compound; case; functional; remark; result
bulk InN (P63mc) in which tellurium occupies 6.25% of the nitrogen positions (impurity density 2.0×10²¹ cm⁻³); periodic array of neutral dopants, at the undoped r2SCAN lattice, no spin-orbit coupling; LAK on r2SCAN geometries; not checked against measurements; "Fermi energy measured from the bottom of the conduction band for rigid filling of the undoped host bands with as many electrons 2.016 eV; Fermi-level DOS of the undoped crystal in the rigid-band approximation (RBA) at the same electron density n 2.9e+21 per eV per cm³"
CdTe (F-43m) with I on 1.56% of the Te sites (2.3×10²⁰ cm⁻³); periodic array of neutral dopants, at the undoped r2SCAN+rVV10 lattice, no spin-orbit coupling; LAK on r2SCAN geometries; not checked against measurements; Fermi level position above the CBM 0.737 eV
Ti-substituted ZnO (P63mc, Zn-site dopant fraction 1.39%, dopant density 5.9×10²⁰ cm⁻³); periodic array of neutral dopants, at the undoped r2SCAN lattice, no spin-orbit coupling; TASK on r2SCAN geometries; "not checked against measurements; the Fermi level is uncertain"; Fermi level position above the CBM 1.117 eV
InGaZnO4 (R3m) with I on 2.78% of the O sites (1.4×10²¹ cm⁻³); crystal with Ga and Zn in separate layers, periodic array of neutral dopants, site beside 1 Ga and 3 Zn, at the undoped r2SCAN lattice, no spin-orbit coupling; HSE06 on r2SCAN geometries; not checked against measurements; "Fermi energy measured from the bottom of the conduction band for rigid filling of the undoped host bands with as many electrons 1.329 eV; Fermi-level DOS of the undoped crystal in the rigid-band approximation (RBA) at the same electron density n 2e+21 per eV per cm³"
In2O3:Zr (Ia-3, [Zr] = 4.8×10²⁰ cm⁻³, 1.56% of In sites); periodic array of neutral dopants, site beside 6 O, at the undoped r2SCAN lattice, site symmetry 2, no spin-orbit coupling; TASK on r2SCAN geometries; "not checked against measurements; another form is close in energy, and other methods may prefer it"; Fermi energy measured from the bottom of the conduction band in the dopant-free host with as many added electrons and a uniform neutralizing background 0.761 eV
InAs (F-43m) with Zr on 3.12% of the In sites (5.6×10²⁰ cm⁻³); periodic array of neutral dopants, at the undoped r2SCAN+rVV10 lattice, site symmetry 222, no spin-orbit coupling; TASK on r2SCAN geometries; "not checked against measurements; another form is close in energy, and other methods may prefer it; dopant states pin the Fermi level, so the carrier count is an estimate"; "Fermi energy measured from the bottom of the conduction band for rigid filling of the undoped host bands with as many electrons 0.484 eV; Fermi-level DOS of the undoped crystal in the rigid-band approximation (RBA) at the same electron density n 1.4e+20 per eV per cm³"
InGaZnO4 (R3m) with W on 4% of the Zn sites (4.9×10²⁰ cm⁻³); crystal with Ga and Zn in separate layers, periodic array of neutral dopants, at the undoped r2SCAN lattice, site symmetry 3m, no spin-orbit coupling; TASK on r2SCAN geometries; not checked against measurements; Fermi energy measured from the bottom of the conduction band in the dopant-free host with as many added electrons and a uniform neutralizing background 1.061 eV
InSb (F-43m) with Ge replacing 3.12% of the In atoms (4.5×10²⁰ cm⁻³); periodic array of neutral dopants, at the undoped r2SCAN+rVV10 lattice, no spin-orbit coupling; r2SCAN meta-GGA; "not checked against measurements; the sampled k-points may miss some valleys"; Fermi energy measured from the bottom of the conduction band in the dopant-free host with as many added electrons and a uniform neutralizing background 0.938 eV
diamond (Fd-3m structure) in which arsenic substitutes for 1.56% of the carbon atoms (2.8×10²¹ impurities per cubic centimeter); periodic array of neutral dopants, at the undoped r2SCAN lattice, no spin-orbit coupling; r2SCAN meta-GGA; "not checked against measurements; the Fermi level is uncertain"; Fermi level position above the CBM 0.403 eV
substitutionally Ga-doped w-CdS (P6₃mc), Ga_Cd at 1.39% site fraction of the Cd sublattice, 2.8×10²⁰ cm⁻³; periodic array of neutral dopants, at the undoped r2SCAN+rVV10 lattice, no spin-orbit coupling; TASK on r2SCAN geometries; not checked against measurements; Fermi level position above the CBM 0.555 eV
ZnO (P63mc) with As on 1.39% of the Zn sites (5.9×10²⁰ cm⁻³); periodic array of neutral dopants, at the undoped r2SCAN lattice, site symmetry m, no spin-orbit coupling; TASK on r2SCAN geometries; "not checked against measurements; another form is close in energy, and other methods may prefer it"; "Fermi energy measured from the bottom of the conduction band for rigid filling of the undoped host bands with as many electrons 0.789 eV; Fermi-level DOS of the undoped crystal in the rigid-band approximation (RBA) at the same electron density n 1.4e+21 per eV per cm³"
Si_Ga-doped α-Ga2O3 (R-3c) at 3.12% Ga-site occupancy (1.3×10^21 cm^-3); periodic array of neutral dopants, at the undoped r2SCAN lattice, no spin-orbit coupling; HSE06 on r2SCAN geometries; not checked against measurements; "Fermi energy measured from the bottom of the conduction band for rigid filling of the undoped host bands with as many electrons 1.294 eV; Fermi-level DOS of the undoped crystal in the rigid-band approximation (RBA) at the same electron density n 1.9e+21 per eV per cm³"
InGaZnO4 (R3m) with Br on 6.25% of the O sites (3.1×10²¹ cm⁻³); crystal with Ga and Zn in separate layers, periodic array of neutral dopants, site beside 1 Ga and 3 Zn, at the undoped r2SCAN lattice, site symmetry 3m, no spin-orbit coupling; TASK on r2SCAN geometries; "not checked against measurements; the structure may be peculiar to so small a cell"; "Fermi energy measured from the bottom of the conduction band for rigid filling of the undoped host bands with as many electrons 1.899 eV; Fermi-level DOS of the undoped crystal in the rigid-band approximation (RBA) at the same electron density n 3.3e+21 per eV per cm³"
BAs (F-43m) with Si on 6.25% of the B sites (2.3×10²¹ cm⁻³); periodic array of neutral dopants, at the undoped r2SCAN lattice, no spin-orbit coupling; LAK on r2SCAN geometries; not checked against measurements; "Fermi energy measured from the bottom of the conduction band for rigid filling of the undoped host bands with as many electrons 0.436 eV; Fermi-level DOS of the undoped crystal in the rigid-band approximation (RBA) at the same electron density n 9.3e+21 per eV per cm³"
cubic ZnS (F-43m) doped with I on 6.25% of the S sites (1.6×10²¹ cm⁻³); periodic array of neutral dopants, at the undoped r2SCAN lattice, no spin-orbit coupling; HSE06 on r2SCAN geometries; "not checked against measurements; the sampled k-points may miss some valleys"; Fermi energy measured from the bottom of the conduction band in the dopant-free host with as many added electrons and a uniform neutralizing background 1.279 eV
InGaZnO4 (R3m) with Br on 2.78% of the O sites (1.4×10²¹ cm⁻³); crystal with Ga and Zn in separate layers, periodic array of neutral dopants, site beside 1 Ga and 3 Zn, at the undoped r2SCAN lattice, site symmetry m, no spin-orbit coupling; TASK on r2SCAN geometries; not checked against measurements; Fermi level position above the CBM 1.258 eV
AlSb:Se (F-43m, [Se] = 1.1×10²¹ cm⁻³, 6.25% of the Sb sublattice); periodic array of neutral dopants, at the undoped r2SCAN+rVV10 lattice, no spin-orbit coupling; LAK on r2SCAN geometries; "not checked against measurements; the sampled k-points may miss some valleys"; Fermi energy measured from the bottom of the conduction band in the dopant-free host with as many added electrons and a uniform neutralizing background 0.258 eV
MgZnO2 (Pmc21) with Nb on 3.12% of the Mg sites (6.6×10²⁰ cm⁻³); ordered alloy, periodic array of neutral dopants, at the undoped r2SCAN lattice, no spin-orbit coupling; LAK on r2SCAN geometries; not checked against measurements; Fermi energy measured from the bottom of the conduction band in the dopant-free host with as many added electrons and a uniform neutralizing background 0.741 eV
bulk ZnO (P63mc) in which vanadium occupies 2.78% of the zinc positions (impurity density 1.2×10²¹ cm⁻³); periodic array of neutral dopants, at the undoped r2SCAN lattice, no spin-orbit coupling; LAK on r2SCAN geometries; not checked against measurements; "Fermi energy measured from the bottom of the conduction band for rigid filling of the undoped host bands with as many electrons 1.181 eV; Fermi-level DOS of the undoped crystal in the rigid-band approximation (RBA) at the same electron density n 2e+21 per eV per cm³"
InSb (F-43m) with Se replacing 3.12% of the Sb atoms (4.5×10²⁰ cm⁻³); periodic array of neutral dopants, at the undoped r2SCAN+rVV10 lattice, no spin-orbit coupling; LAK on r2SCAN geometries; not checked against measurements; "Fermi energy measured from the bottom of the conduction band for rigid filling of the undoped host bands with as many electrons 0.861 eV; Fermi-level DOS of the undoped crystal in the rigid-band approximation (RBA) at the same electron density n 2.7e+21 per eV per cm³"
Sn-substituted InN (P63mc, In-site dopant fraction 2.78%, dopant density 8.9×10²⁰ cm⁻³); periodic array of neutral dopants, at the undoped r2SCAN lattice, no spin-orbit coupling; TASK on r2SCAN geometries; not checked against measurements; "Fermi energy measured from the bottom of the conduction band for rigid filling of the undoped host bands with as many electrons 1.530 eV; Fermi-level DOS of the undoped crystal in the rigid-band approximation (RBA) at the same electron density n 1.5e+21 per eV per cm³"
GaAlAs2 (space group P-4m2) in which Te replaces 3.12% of the As atoms (6.8×10²⁰ cm⁻³); ordered alloy, periodic array of neutral dopants, at the undoped r2SCAN lattice, no spin-orbit coupling; TASK on r2SCAN geometries; "not checked against measurements; the sampled k-points may miss some valleys"; Fermi level position above the CBM 0.442 eV
InGaZnO4 (R3m) with F on 1% of the O sites (4.9×10²⁰ cm⁻³); crystal with Ga and Zn in separate layers, periodic array of neutral dopants, site beside 1 Ga and 3 Zn, at the undoped r2SCAN lattice, site symmetry 3m, no spin-orbit coupling; r2SCAN meta-GGA; "not checked against measurements; another form is close in energy, and other methods may prefer it"; "Fermi energy measured from the bottom of the conduction band for rigid filling of the undoped host bands with as many electrons 0.788 eV; Fermi-level DOS of the undoped crystal in the rigid-band approximation (RBA) at the same electron density n 1.1e+21 per eV per cm³"
Zn2SnO4 (P4122) with Ga at 1.5×10²¹ cm⁻³ on 6.25% of Zn sites; periodic array of neutral dopants, site beside 6 O, at the undoped r2SCAN lattice, site symmetry 2, no spin-orbit coupling; HSE06 on r2SCAN geometries; "not checked against measurements; another form is close in energy, and other methods may prefer it"; "Fermi energy measured from the bottom of the conduction band for rigid filling of the undoped host bands with as many electrons 1.385 eV; Fermi-level DOS of the undoped crystal in the rigid-band approximation (RBA) at the same electron density n 2.2e+21 per eV per cm³"